{"compound": "Ba2NbN3 (barium niobium nitride)", "space_group": "Cmc2_1, #36", "method": "r2SCAN", "density [g/cm³]": 5.37, "energy above competing phases [meV/atom]": 40, "cohesive energy [eV/atom]": 5.36}
{"compound": "CaIn2Te4 (calcium indium telluride)", "space_group": "I422, #97", "method": "r2SCAN", "density [g/cm³]": 5.34, "energy above competing phases [meV/atom]": 71, "cohesive energy [eV/atom]": 3.08}
{"compound": "Y3Cu2Al7", "space_group": "R-3m", "method": "r2SCAN", "density [g/cm³]": 4.41, "energy above competing phases [meV/atom]": -8, "cohesive energy [eV/atom]": 4.31, "states at Fermi level [per eV per atom]": 0.40}
{"compound": "CuSeO4", "space_group": "P4/n", "method": "r2SCAN", "density [g/cm³]": 3.87, "energy above competing phases [meV/atom]": 43, "cohesive energy [eV/atom]": 3.61}
{"compound": "KYMo2O8 (potassium yttrium molybdenum oxide)", "space_group": "P422, #89", "method": "r2SCAN", "density [g/cm³]": 4.59, "energy above competing phases [meV/atom]": 74, "cohesive energy [eV/atom]": 5.81, "experiment": "KYMo2O8 (orthorhombic, Pbcn): density = 4.1 g/cm³ (directly measured)"}
{"compound": "As", "space_group": "I4/mmm", "method": "PBE", "density [g/cm³]": 5.96, "energy above competing phases [meV/atom]": 193, "cohesive energy [eV/atom]": 2.78, "states at Fermi level [per eV per atom]": 0.50, "experiment": "As (R-3m): cohesive energy = 69 kcal/mol (heat of sublimation); As (trigonal, R-3m): density = 5.7 g/cm³ (298 K)"}
{"compound": "cubic Laves phase YPt2", "method": "r2SCAN", "density [g/cm³]": 14.23, "cohesive energy [eV/atom]": 6.33, "states at Fermi level [per eV per atom]": 0.45}
{"compound": "Ti2ZnN (titanium zinc nitride)", "space_group": "Cmcm, #63", "method": "r2SCAN", "density [g/cm³]": 5.78, "energy above competing phases [meV/atom]": -12, "cohesive energy [eV/atom]": 5.08, "states at Fermi level [per eV per atom]": 0.52}
{"compound": "Li2HfS3 (lithium hafnium sulfide)", "space_group": "C2/m, #12", "method": "r2SCAN+rVV10", "density [g/cm³]": 4.56, "energy above competing phases [meV/atom]": -63, "cohesive energy [eV/atom]": 4.94}
{"compound": "Cu2MnSiSe4", "space_group": "I-42m", "method": "r2SCAN+rVV10", "density [g/cm³]": 5.11, "cohesive energy [eV/atom]": 3.92}
{"compound": "AuTe2Br", "space_group": "Cmcm, #63", "method": "r2SCAN+rVV10", "density [g/cm³]": 7.77, "cohesive energy [eV/atom]": 2.80, "states at Fermi level [per eV per atom]": 0.077}
{"compound": "Y3AlC", "space_group": "Pm-3m", "method": "r2SCAN", "density [g/cm³]": 4.35, "energy above competing phases [meV/atom]": -96, "cohesive energy [eV/atom]": 5.25, "states at Fermi level [per eV per atom]": 0.09}